DFT results

HfRuRhGa [No. 216] / PET-OMat-S (machine-learned potential) / volume per atom: 15 Å³ per atom